According to WC, InLi$_{2}$NaRb$_{4}$Te$_{4}$ (I$\bar{4}$2m, #121) has a volume of 35.6 Å3/atom. According to SG4, ordered TiTa$_{1.5}$Nb$_{1.5}$ (Immm, #71) has a volume of 17.4 Å3/atom.